DFT results

1. ZrTiGe2O8 [I-4]: rSCAN (remark: doubtful: it includes the strain energy of another functional's geometry) energy of mixing from ZrGeO4 and TiGeO4 in the I41/a structure 16.23 meV/atom